Computed values

interstitial H near the interface of SiO2 on 4H-SiC(1-100), 5.6 Å into the amorphous SiO2 from interface 2, bonded to 1 O at charge +1, bonded to 1 Si at charge -1 | HSE06 (remark: one site in one model; a metastable level; the H stays a proton, with its electrons on the stack's own atoms; this method missed its lab check) | thermodynamic transition level ε(0/-1) relative to the valence band maximum of amorphous SiO₂: 3.99 eV | E_CBM(a-SiO₂) − ε(0/-1): 3.48 eV
substitutional Ti on an Hf site near the amorphous HfO₂/amorphous SiO₂ interface, 7-coordinated site (all O) in amorphous HfO₂, 0.4 Å away from interface 2 | HSE06 (remark: one site in one model; the glass itself may hold the carrier; includes a wider rearrangement of the stack; not converged with the cell's size; this method missed its lab check) | thermodynamic transition level ε(-3/-4) relative to the valence band maximum of amorphous SiO₂: 5.67 eV | E_CBM(a-SiO₂) − ε(-3/-4): 1.80 eV
an O vacancy near the interface of SiO2 on Si(001), 0.6 Å into the amorphous SiO2 from interface 2, at a site bonded to 2 Si | HSE06 (remark: one site in one model; one charge is only metastable; this method missed its lab check) | thermodynamic transition level ε(+2/0) relative to the valence band maximum of amorphous SiO₂: 2.93 eV | E_CBM(a-SiO₂) − ε(+2/0): 4.54 eV | (+1/0) charge transition level above the Si VBM: -1.60 eV | distance of the (+1/0) trap level below EC of Si: 2.73 eV | thermodynamic transition level ε(+1/0) relative to the valence band maximum of amorphous SiO₂: 2.25 eV | E_CBM(a-SiO₂) − ε(+1/0): 5.22 eV